Simulation summary

At the r2SCAN level, NaAcOSe in P4/nmm shows a ΔEf of -2.56 eV per atom.
According to r2SCAN, La3Y4Ag in P4/mmm has a ΔEf of -0.06 eV per atom.
According to r2SCAN, SrPt2AlSi in P4/nmm has a ΔEf of -1.03 eV per atom.
According to r2SCAN, Y2Pt3Ge in R-3m has a ΔEf of -1.12 eV per atom.
According to r2SCAN, SrCuH2F8 in P-1 has a ΔEf of -2.17 eV per atom.
According to r²SCAN+rVV10, C14H12O8S in P-1 has a ΔEf of -0.39 eV per atom.
According to r2SCAN, Hf2V3Mn in R-3m has a ΔEf of -0.10 eV per atom.
According to r2SCAN, La4CoAg in C2/c has a ΔEf of -0.07 eV per atom.
At the r2SCAN level, ZrRh7 in Fm-3m shows a ΔEf of -0.37 eV per atom.
At the r²SCAN+U level, NiAu2ScO6 in C2/c shows a ΔEf of -1.20 eV per atom.
According to r2SCAN, Ba2PuRuO6 in Fm-3m has a ΔEf of -2.70 eV per atom.
At the r²SCAN+rVV10 level, Cs3CeAc2Te6 in C2/m shows a ΔEf of -1.74 eV per atom.
At the r2SCAN level, FeGaCm3S7 in P6_3 shows a ΔEf of -1.69 eV per atom.
According to r²SCAN+U, NaGaNpO5 in C2/c has a ΔEf of -2.51 eV per atom.
At the r2SCAN level, Zr3Ru2RhGa3 in P-62m shows a ΔEf of -0.73 eV per atom.
At the r2SCAN level, La3Al2O7 in I4/mmm shows a ΔEf of -3.48 eV per atom.
According to r2SCAN, FeAsO in P2_1/c has a ΔEf of -0.58 eV per atom.
According to r²SCAN+rVV10, RbAg2InBr6 in R3 has a ΔEf of -0.94 eV per atom.
At the r2SCAN level, MgHf2ZrRh4 in R-3m shows a ΔEf of -0.87 eV per atom.
According to r2SCAN, RbPt3 in Pmmn has a ΔEf of -0.17 eV per atom.
At the r2SCAN level, Ca3Au4Sn in R-3m shows a ΔEf of -0.72 eV per atom.
According to r2SCAN, Sc3Cu4Zn2 in C2/m has a ΔEf of -0.25 eV per atom.
At the r²SCAN+U level, CrP2O7 in P2_1/c shows a ΔEf of -2.30 eV per atom.
At the r2SCAN level, Sc5GaSb2 in I4/mcm shows a ΔEf of -0.86 eV per atom.
According to r2SCAN, Hf8Ti2FeSb5 in I422 has a ΔEf of -0.54 eV per atom.
According to r2SCAN, FeRh4Zn2Sn in P4/mmm has a ΔEf of -0.47 eV per atom.
According to r2SCAN, Mn2Pd4InSb in R-3m has a ΔEf of -0.51 eV per atom.
In the lab, CuSeO3 (orthorhombic, Pbca) shows a formation enthalpy of -431.5 kJ/mol (298 K). At the r²SCAN+U level, cupric selenite (CuSeO3) in P-1 shows a ΔEf of -0.88 eV per atom.
According to r2SCAN, Ta6NbMo in Cmmm has a ΔEf of -0.03 eV per atom.
According to r2SCAN, Fe3Rh3Si2 in R3m has a ΔEf of -0.49 eV per atom.
According to r2SCAN, CaAcSnN3 in Pmmn has a ΔEf of -0.81 eV per atom.
At the r2SCAN level, CsTlCrO4 in P21/m shows a ΔEf of -1.85 eV per atom.